DFT results

Crystal	Symmetry	Case	Theory	Result
Mg3ZnIn2P2N8	P1	in the unit cell of Mg3ZnGa2P2N8	HSE06+BSE	refractive index at 589 nm with excitons 2.198
FeCoAl2	I41/amd	-	DFT-LDA	net magnetic moment 0.11 μB per atom
Sc-Ni-Pt-Au compound Sc4NiPt2Au	R-3m	-	r2SCAN meta-GGA	formation energy -1.01 eV per atom
W-Pd compound WPd7	I4/mmm	P = 6 GPa	TM	density of states within about 0.2 eV of the Fermi level 0.723 states/eV per atom
Hf-Cu-Ga compound HfCuGa	P-62m	-	MACE-MPA-0 (machine-learned potential)	elastic constant C44 80.69 GPa; Poisson's ratio (Hill average) 0.302; longitudinal speed of sound in a polycrystal 4.318 km/s; transverse speed of sound in a polycrystal 2.300 km/s; elastic Debye temperature 302.8 K
niobium molybdenum platinum germanide NbMo2Pt2Ge6	Cm	-	r2SCAN meta-GGA	volume 15.9 Å³ per atom
SrGeCl6	R-3m	-	GGA-PBEsol	volume 29.1 Å³ per atom
C10F8	P21/c	-	r2SCAN+D3(BJ)	hole mass (harmonic mean over directions) 8.572 m_e